LAK on r²SCAN geometries run on a-InGaZnO (In:Ga:Zn = 1:3:6), Ga atom (bonded to 4 O at 1.79 to 1.87 Å), defect-free, quenched sample 3 (remark: such values missed their lab check; a learned potential made the glass) finished: quadrupole interaction constant C_Q of the ⁷¹Ga nucleus = -15.5 MHz
HSE06 on r²SCAN geometries run on amorphous In-Ga-Zn oxide (In:Ga:Zn = 2:1:1), Ga atom (bonded to 4 O at 1.81 to 1.89 Å), defect-free, quenched sample 4 (remark: such values missed their lab check; a learned potential made the glass) finished: quadrupole interaction constant C_Q of the ⁷¹Ga nucleus = 13.8 MHz
r2SCAN run on amorphous In-Ga-Zn oxide (In:Ga:Zn = 3:1:2), Ga atom (bonded to 4 O at 1.82 to 1.94 Å), defect-free, quenched sample 4 (remark: such values missed their lab check; a learned potential made the glass) finished: quadrupole interaction constant C_Q of the ⁷¹Ga nucleus = 20.2 MHz, quadrupolar asymmetry = 0.65
r2SCAN run on amorphous InGaZnO4 of low density (5.53 g/cm³), Ga atom (bonded to 4 O; 2.50 Å from the defect) at interstitial H (charge +1; as a hydroxyl; nearest metals Zn at 2.3 Å, Ga at 2.5 Å, In at 2.6 Å, Zn at 2.8 Å and In at 2.9 Å) (remark: such values missed their lab check; a learned potential made the glass) finished: quadrupole interaction constant C_Q of the ⁷¹Ga nucleus = 7.1 MHz, quadrupolar asymmetry = 0.69